Relaxed structures from a DFT study of the aqueous cleavage of the Si-O bond of Si(OH)3-OH by water; 1 further explicit water

They can include metastable forms and fragments. Learned potentials proposed many of the starting structures.

The reactants' complex (8 H, 6 O and 1 Si atoms, singlet), relaxed in B3LYP-D4 in a continuum of water:
15
pbc="F F F"
O 0.173 1.472 0.41
Si 0.972 0.854 -0.868
O 1.393 -0.708 -0.663
O 0.012 1.075 -2.183
O 2.335 1.726 -1.127
O -1.894 -0.021 1.406
O -0.482 -2.249 0.505
H -0.595 0.974 0.782
H 0.733 -1.323 -0.241
H 0.286 0.678 -3.023
H 3.067 1.631 -0.499
H -2.755 0.131 0.983
H -2.058 0.08 2.357
H -1.049 -1.554 0.91
H -0.138 -2.763 1.251

The products' complex (8 H, 6 O and 1 Si atoms, singlet), relaxed in B3LYP-D4 in a continuum of water:
15
pbc="F F F"
O 0.688 0.155 -2.409
Si 0.108 1.056 -1.163
O 1.051 0.959 0.167
O 0.119 2.613 -1.675
O 0.897 -1.318 1.684
O -1.732 -1.5 0.792
O -1.42 0.57 -0.894
H 1.61 0.285 -2.676
H 1.037 0.137 0.714
H -0.124 3.307 -1.045
H 1.483 -2.046 1.42
H -0.843 -1.52 1.215
H -2.353 -1.315 1.514
H 1.064 -1.191 2.632
H -1.584 -0.193 -0.275

An intermediate (8 H, 6 O and 1 Si atoms, singlet), relaxed in B3LYP-D4 in a continuum of water:
15
pbc="F F F"
O 0.36 0.56 1.37
Si -0.076 0.913 -0.205
O -1.533 1.672 -0.476
O 0.614 -0.038 -1.391
O -1.268 -0.698 -0.02
O 0.853 2.338 -0.429
O 0.021 -2.94 0.577
H 0.948 1.221 1.763
H -1.962 -0.59 0.65
H 1.326 0.406 -1.874
H 0.254 -3.434 -0.226
H 1.812 2.25 -0.33
H -1.441 2.626 -0.615
H 0.874 -2.737 0.995
H -0.783 -1.546 0.208

An intermediate (8 H, 6 O and 1 Si atoms, singlet), relaxed in B3LYP-D4 in a continuum of water:
15
pbc="F F F"
O -0.681 -1.343 -0.281
Si -0.777 0.165 0.427
O 0.264 0.676 -1.223
O -1.867 1.255 -0.215
O -1.63 -0.26 1.853
O 0.552 0.755 1.244
O 2.654 -0.472 -1.37
H -1.009 -2.053 0.29
H 1.166 0.244 -1.285
H 0.413 1.632 -1.307
H -2.5 -0.664 1.728
H 0.461 0.688 2.207
H -2.614 1.439 0.373
H 2.648 -1.255 -1.943
H 2.919 -0.807 -0.498
